DFT results

Q: What does HSEsol give for In2S (No. 166)?
A: The average volume per atom is 24.1 Å3/atom.

Q: What does r2SCAN+rVV10 give for CuMgInTe3 (No. 8)?
A: The phononic thermal conductivity κ_ph parallel to the crystallographic a axis at 300 K from the BTE at the r2SCAN level is 5.74 W/mK, the r2SCAN lattice thermal conductivity κ_L in the b direction at 300 K from the phonon Boltzmann equation is 7.20 W/mK, the lattice thermal conductivity κ_L in the c direction at 300 K from the phonon BTE with the r2SCAN functional is 5.52 W/mK, the r2SCAN BTE mean free path Λ_50 at 50% thermal conductivity accumulation at 300 K is 113.0 nm, the average lattice thermal conductivity κ_L at 300 K without isotope scattering (Boltzmann transport equation, r2SCAN) is 6.29 W/mK and the Γ_4ph/Γ_total of heat-carrying phonons at 300 K (r2SCAN, BTE) is 18.9 %.

Task: estimate the the bands' velocities (r2SCAN, with PBEsol's spin-orbit correction) result for V2SnC MAX phase.
Answer: plasma frequency ω_p (r²SCAN, with any spin-orbit correction) 4.73 eV

Task: estimate the GGA-PBEsol result for the (010) surface of Hf3GaO (Cmcm).
Answer: surface energy per unit area 1.70 J m-2

Task: estimate the r2SCAN, from the Fermi surface result for TaNb2VTe8 (No. 2).
Answer: average plasma frequency 1.22 eV

Task: estimate the r2SCAN+rVV10 result for 413 MAX phase AlTi4N3.
Answer: formation energy -1.70 eV per atom

Task: estimate the HSE06+D3 result for InGeSe (R-3m) (temperature: 300).
Answer: lattice thermal conductivity along the most conductive direction at 300 K from the Boltzmann transport equation with HSE06 16.74 W/mK, κ_L,avg (300 K, isotopically pure, BTE, HSE06) 12.67 W/mK, fractional four-phonon scattering rate Γ_4/Γ_tot of heat-carrying phonons at 300 K from the HSE06 Boltzmann transport equation (BTE) 13.5 %, phonon mean free path at 50% cumulative lattice thermal conductivity at 300 K (BTE, HSE06) 90.4 nm, lattice contribution to the a-axis thermal conductivity at 300 K (HSE06 + BTE) 16.74 W/mK and phononic thermal conductivity κ_ph parallel to the crystallographic b axis at 300 K from the BTE at the HSE06 level 16.74 W/mK

Q: What does HSEsol give for ordered ZnTe0.25Se0.75 (No. 160)?
A: The formation energy is -0.77 eV per atom.

Q: What does r²SCAN give for Y4O4S3 (Amm2)?
A: The shear elastic modulus is 50 GPa and the elastic modulus is 128 GPa.

Q: What does a photodiode's simulation (drift-diffusion, with HSE06's gap and AMSET on r2SCAN's bands) give for ordered Hf0.25Zr0.75O2 (No. 2) (wavelength: 193, thickness: 1000, diameter: 30, bias: 2, gap: HSE06, bands: semilocal)?
A: The photodiode 3 dB bandwidth is 5.50 GHz, the quantum efficiency η at λ = 193 nm is 100 %, the bandwidth-efficiency product is 5.50 GHz and the saturation current density J_sat is 1337.4 A/cm².

Task: estimate the r2SCAN+rVV10 result for the CaNi2Ge2(103) surface (No. 139) (no spin).
Answer: E_vac − E_F 4.03 eV

Q: What does r²SCAN give for Sc3MoN4 (No. 217)?
A: The mean sound velocity (Debye average) is 6.19 km/s, the fastest elastic wave speed in any crystal direction is 9.37 km/s, the minimum acoustic velocity v_min over all propagation directions is 5.49 km/s, the Z_ac (polycrystalline) is 50.5 MRayl and the κ_min (Cahill, 300 K) is 1.57 W/mK.